Crystal & Space group & Case & Functional & Remark & Result \\
\hline
Ga₂Al₁₀As₃P₅Sb₄ & Cm, #8 & - & r²SCAN & - & theoretical band gap 0.00 eV \\
In₂BiSe₄ & Imma, #74 & - & LDA & - & density of states within about 0.4 eV of the Fermi level 0.252 states/eV per atom \\
Ag2CuAsO4 & P1 & K substituting for Ag (8-fold site), 1 in 10 & r²SCAN & - & theoretical widest gap near the Fermi level 0.579 eV; theoretical gap between filled and empty levels 0.579 eV \\
NbFe₂ & Fd-3m, #227 & - & rVV10 & - & density of states within about 0.4 eV of the Fermi level 1.325 states/eV per atom; spin polarisation near the Fermi level -3.04 %; largest spin moment on one atom 0.930 μB \\
Au₃Cu & - & (0001) film, approximately 12 Å in thickness, {0001}-oriented in the parent hexagonal frame, zinc in place of the outermost gold & PBEsol & - & mean distance to the nearest neighbour 2.700 Å; height between the outermost atoms 9.139 Å; distance from a replaced site to the nearest atom of the rest of the film 2.737 Å \\
Au8Sb & I4/mmm & (110) surface, 12.6 Å film & HSE06 & - & density of states within about 0.2 eV of the Fermi level 0.306 states/eV per atom \\
MgMn₂Pd₅ & C2/m, #12 & Zn-for-Pd substitution (next to 2 Mg, 4 Mn and 6 Pd), 1/20 substitution & BEEF-vdW & - & density of states within about 0.4 eV of the Fermi level 0.435 states/eV per atom; spin polarisation near the Fermi level 0.35 %; net spin moment of the cell 0.290 μB; largest spin moment on one atom 3.866 μB \\
Be6CdHgS8 & F-43m & - & PBEsol+D3(BJ) & doubtful: it includes the strain energy of another functional's geometry & energy of mixing from Be3HgS4 and Be3CdS4 in the P-43m structure 0.093 meV/atom \\
Cd₃HgS₂Se₂ & R3m, #160 & - & HSE12 & - & theoretical smallest direct gap 1.415 eV; hole mass (harmonic mean over directions) 0.290 m_e \\
In3Al3PSb5 & P3m1 & neutral Sb-on-In antisite (next to 4 Sb), 36-atom cell & r²SCAN & doubtful & net spin moment of the cell 0.126 μB; largest spin moment on one atom 0.028 μB \\
V₈Pt & - & (101) film, ~11 Å slab cut parallel to the {310} planes of the cubic parent structure & LDA (VWN) & - & theoretical band gap 0.00 eV \\
Ti₄Fe₅Ga & P4/mmm, #123 & (110) face, 6.2 Å slab & PET-OMat-S (machine-learned potential) & - & surface energy 2.36 J/m2 \\
Cs3KTe2Cl8I4 & P-4m2 & - & HSE06 & doubtful: it includes the strain energy of another functional's geometry & energy of mixing from Cs2TeCl4I2 and K2TeCl4I2 in the I4/mmm structure 1.423 meV/atom \\
CaAs & P-62m, #189 & (10-10) face, 11.3 Å slab & LDA & - & density of states within about 0.2 eV of the Fermi level 0.256 states/eV per atom \\
Sr₂CuFeO₃S & P4/nmm, #129 & (100) face, 7.7 Å slab & HSE03 & - & largest spin moment on one atom 4.042 μB \\
Zr₂Zn₃ & P4/mbm, #127 & (100) face, 12.9 Å slab & LDA & - & work function 3.61 eV \\
SrAu₁₀Zn₂ & P-1, #2 & neutral Zn interstitial, cell size N_atoms = 26 & LDA & - & density of states within about 0.4 eV of the Fermi level 0.283 states/eV per atom \\
Pt₄Ni₂GeSi₂ & Pm, #6 & As-for-Si substitution (site 2 of 2), 1/8 substitution & PET-OMat-S (machine-learned potential) & - & substitution energy 1.74 eV \\
Ga₃Al₄BN₈ & Cm, #8 & Pb-for-Ga substitution (site 2 of 2), 1/12 substitution & LDA & - & net spin moment of the cell 0.994 μB; largest spin moment on one atom 0.343 μB \\
InGaS₂ & Cm, #8 & - & PET-OMat-S+D3(BJ) (machine-learned potential) & doubtful: it relaxed to a cell whose proportions differ from the given one's by over 8%; without LO-TO splitting & highest zone-center phonon 321 cm-1 \\
NiAgCu2 & R3m & (11-20) surface, 5.3 Å film & PBEsol & - & magnetic moment 0.10 μB/atom \\
A15 Mo₃Ge & - & Y-for-Mo substitution, 1/24 substitution & HSE06 & - & substitution energy 1.25 eV \\
GaTaO4 & Pbcn & (010) surface, 11.6 Å film & HSE06 & - & electron affinity 3.27 eV \\
Al2InGa3As2Sb4 & C2 & - & HSE06 & doubtful: the cell and its end members may not have kept one structure & energy of mixing from In3Ga3As2Sb4 and Al3Ga3As2Sb4 in the C222 structure 7.031 meV/atom \\